Calculated properties

Crystal & Symmetry & Case & Functional & Density of states within about 0.4 eV of the Fermi energy [states/eV per atom] \\
\hline
MoW₂SnS₈ & Pmm2 & antimony at the tungsten position (Sb_W) (site 1 of 2), 1/4 substitution & HSE06+D3(BJ) & 0.199 \\